Calculated properties

crystal	space group	method	result
TiFeRuRh	F-43m	DFT-r2SCAN	interband contribution to ε_2 at 3 eV 27; interband contribution to ε_2 at 5 eV 9.7
Hf3Zr3NbN8	R-3m	DFT-r2SCAN	interband contribution to ε_2 at 3 eV 5.9; interband contribution to ε_2 at 5 eV 3.8
Rb3Ag2SnCl9	P-3m1, trigonal	r²SCAN+rVV10	interband contribution to ε_2 at 0.5 eV 0.96; interband contribution to ε_2 at 0.75 eV 0.98; interband contribution to ε_2 at 1 eV 1.0; interband contribution to ε_2 at 1.25 eV 1.3; interband contribution to ε_2 at 1.5 eV 1.8; interband contribution to ε_2 at 2 eV 1.1
TiPtZn	P-62m	DFT-r2SCAN	interband contribution to ε_2 at 3 eV 15; interband contribution to ε_2 at 5 eV 12
MgAu8In2	Immm, orthorhombic	DFT-r2SCAN	interband contribution to ε_2 at 0.5 eV 126; interband contribution to ε_2 at 0.75 eV 62; interband contribution to ε_2 at 1 eV 34; interband contribution to ε_2 at 1.25 eV 19; interband contribution to ε_2 at 1.5 eV 13; interband contribution to ε_2 at 2 eV 9.0
Pd3PtGe	C2/m, monoclinic	DFT-r2SCAN	interband contribution to ε_2 at 3 eV 12; interband contribution to ε_2 at 5 eV 6.1
Sr2NiPt3Ge4	P-4m2	DFT-r2SCAN	interband contribution to ε_2 at 0.5 eV 53; interband contribution to ε_2 at 0.75 eV 53; interband contribution to ε_2 at 1 eV 39; interband contribution to ε_2 at 1.25 eV 24; interband contribution to ε_2 at 1.5 eV 23; interband contribution to ε_2 at 2 eV 11
Pt6AgIn8	R-3, rhombohedral	DFT-r2SCAN	interband contribution to ε_2 at 0.5 eV 46; interband contribution to ε_2 at 0.75 eV 27; interband contribution to ε_2 at 1 eV 19; interband contribution to ε_2 at 1.25 eV 15; interband contribution to ε_2 at 1.5 eV 13; interband contribution to ε_2 at 2 eV 22
BaPd4Bi12	Im-3, cubic	r²SCAN+rVV10	interband contribution to ε_2 at 0.5 eV 92; interband contribution to ε_2 at 0.75 eV 48; interband contribution to ε_2 at 1 eV 35; interband contribution to ε_2 at 1.25 eV 34; interband contribution to ε_2 at 1.5 eV 40; interband contribution to ε_2 at 2 eV 22
MnCoZn	P3m1, trigonal	DFT-r2SCAN	interband contribution to ε_2 at 0.5 eV 17; interband contribution to ε_2 at 0.75 eV 23; interband contribution to ε_2 at 1 eV 31; interband contribution to ε_2 at 1.25 eV 16; interband contribution to ε_2 at 1.5 eV 15; interband contribution to ε_2 at 2 eV 17
Pt7CuBi2Sb2	I4/mmm, tetragonal	DFT-r2SCAN	interband contribution to ε_2 at 0.5 eV 118; interband contribution to ε_2 at 0.75 eV 64; interband contribution to ε_2 at 1 eV 41; interband contribution to ε_2 at 1.25 eV 40; interband contribution to ε_2 at 1.5 eV 29; interband contribution to ε_2 at 2 eV 19
V2Mo	I4/mmm, tetragonal	DFT-r2SCAN	interband contribution to ε_2 at 0.5 eV 62; interband contribution to ε_2 at 0.75 eV 58; interband contribution to ε_2 at 1 eV 36; interband contribution to ε_2 at 1.25 eV 29; interband contribution to ε_2 at 1.5 eV 29; interband contribution to ε_2 at 2 eV 28
Ba3Pt2As4	C2/m, monoclinic	r²SCAN+rVV10	interband contribution to ε_2 at 3 eV 9.9; interband contribution to ε_2 at 5 eV 5.9
Ba2Cu4GaGe3	P-4m2, tetragonal	DFT-r2SCAN	interband contribution to ε_2 at 0.5 eV 44; interband contribution to ε_2 at 0.75 eV 30; interband contribution to ε_2 at 1 eV 28; interband contribution to ε_2 at 1.25 eV 24; interband contribution to ε_2 at 1.5 eV 17; interband contribution to ε_2 at 2 eV 11
Sc2NiIr3	R-3m, rhombohedral	DFT-r2SCAN	interband contribution to ε_2 at 0.5 eV 94; interband contribution to ε_2 at 0.75 eV 68; interband contribution to ε_2 at 1 eV 47; interband contribution to ε_2 at 1.25 eV 41; interband contribution to ε_2 at 1.5 eV 41; interband contribution to ε_2 at 2 eV 33
KTh2Se6	Immm, orthorhombic	r²SCAN+rVV10	interband contribution to ε_2 at 0.5 eV 0.00; interband contribution to ε_2 at 0.75 eV 0.00; interband contribution to ε_2 at 1 eV 0.00; interband contribution to ε_2 at 1.25 eV 0.00; interband contribution to ε_2 at 1.5 eV 0.42; interband contribution to ε_2 at 2 eV 1.5
Y5Sc	P-62m, hexagonal	DFT-r2SCAN	interband contribution to ε_2 at 3 eV 11; interband contribution to ε_2 at 5 eV 4.3
BaIn2Sn	P21/m	DFT-r2SCAN	interband contribution to ε_2 at 3 eV 15; interband contribution to ε_2 at 5 eV 4.7
Y3RhAg2	P-3m1	DFT-r2SCAN	interband contribution to ε_2 at 3 eV 8.2; interband contribution to ε_2 at 5 eV 8.8
Dy3Cu4Si4	Immm, orthorhombic	DFT-r2SCAN	interband contribution to ε_2 at 0.5 eV 36; interband contribution to ε_2 at 0.75 eV 18; interband contribution to ε_2 at 1 eV 16; interband contribution to ε_2 at 1.25 eV 16; interband contribution to ε_2 at 1.5 eV 18; interband contribution to ε_2 at 2 eV 18
CrNiRhIr	Pmm2, orthorhombic	DFT-r2SCAN	interband contribution to ε_2 at 0.5 eV 102; interband contribution to ε_2 at 0.75 eV 63; interband contribution to ε_2 at 1 eV 54; interband contribution to ε_2 at 1.25 eV 49; interband contribution to ε_2 at 1.5 eV 40; interband contribution to ε_2 at 2 eV 38
Zr2Ir3Pt3	Pmmm, orthorhombic	DFT-r2SCAN	interband contribution to ε_2 at 0.5 eV 27; interband contribution to ε_2 at 0.75 eV 29; interband contribution to ε_2 at 1 eV 27; interband contribution to ε_2 at 1.25 eV 25; interband contribution to ε_2 at 1.5 eV 24; interband contribution to ε_2 at 2 eV 21
Sc3Ni11Si4	P63/mmc, hexagonal	DFT-r2SCAN	interband contribution to ε_2 at 3 eV 11; interband contribution to ε_2 at 5 eV 6.5
CaAg2ZnIn	Imm2	DFT-r2SCAN	interband contribution to ε_2 at 0.5 eV 62; interband contribution to ε_2 at 0.75 eV 46; interband contribution to ε_2 at 1 eV 25; interband contribution to ε_2 at 1.25 eV 17; interband contribution to ε_2 at 1.5 eV 25; interband contribution to ε_2 at 2 eV 12